Task: estimate the r2SCAN+rVV10 result for Rb₂CeU₂Se₆ in C2/m.
Answer: computed lowest direct bandgap 0.15 eV and computed energy gap including spin-orbit interaction 0.12 eV

Task: estimate the r2SCAN result for Ce(AsO4)F in Pnma.
Answer: electron occupation of the 4p subshell per arsenic atom 1.1, As 4p-band center vs. VBM (occupied states) -4.19 eV, electron occupation of the 2p subshell per oxygen atom 4.8, O 2p-band center vs. VBM (occupied states) -1.85 eV, electron occupation of the 2p subshell per fluorine atom 5.4 and F 2p-band center vs. VBM (occupied states) -2.53 eV

Task: estimate the r2SCAN result for Ni₅CuSb₂ in I4/mmm.
Answer: CIE L* 78, a* 2, CIELAB b* 10 and chroma (C*ab) 10

Q: What does r2SCAN give for Sc₃Cu in Cmcm?
A: The EFG tensor eigenvalue Vzz for Cu is 5.25 ×10²¹ V/m², the quadrupole asymmetry parameter for copper is 0.15, the magnitude of the Cu quadrupole coupling constant is 27.9 MHz and the Cu NQR frequency ν_NQR (highest line) is 14.0 MHz.

Task: estimate the r2SCAN result for CaYMg2 in P4/mmm.
Answer: EFG tensor eigenvalue Vzz for Ca 1.52 ×10²¹ V/m², quadrupole asymmetry parameter for calcium 0.00, magnitude of the Ca quadrupole coupling constant 1.50 MHz, Ca NQR frequency ν_NQR (highest line) 0.322 MHz, EFG tensor eigenvalue Vzz for Y -3.70 ×10²¹ V/m² and quadrupole asymmetry parameter for yttrium 0.00

Q: What does r2SCAN give for LiAlSnO₄ in Imma?
A: The ΔE(VB1–VB2) is 0.08 eV.

Q: What does r2SCAN+rVV10 give for Cs2Li2CdCl6 in C2/m?
A: The computed lowest direct bandgap is 4.46 eV.

Q: What does HSE06 give for Ag₂ZnCoF₆ in P2₁/c?
A: The computed lowest direct bandgap is 2.99 eV.

Q: What does r2SCAN give for cubic CsMgPO₄·6H₂O?
A: The electron occupation of the 2p subshell per oxygen atom is 5.1 and the O 2p-band center vs. VBM (occupied states) is -3.00 eV.

Task: estimate the r2SCAN result for Ti₅MnCo₄ in P4/mmm.
Answer: avg. Im ε_inter for λ from 800 to 2500 nm 20

Task: estimate the r2SCAN result for LaZrNi₁₀ in Pmmm.
Answer: plasma frequency 3.38 eV, r.m.s. Fermi speed 2.90 ×10⁵ m/s, ρ·λ 14.5 ×10⁻¹⁶ Ω m², minimum unscreened plasma frequency 2.87 eV, largest intraband plasma frequency 3.78 eV and product of resistivity and electron mean free path along the most favourable axis 11.6 ×10⁻¹⁶ Ω m²

Q: What does r2SCAN give for La₃Co₂Ga₉ in Immm?
A: The density of electronic states at εF is 0.26 per eV per atom.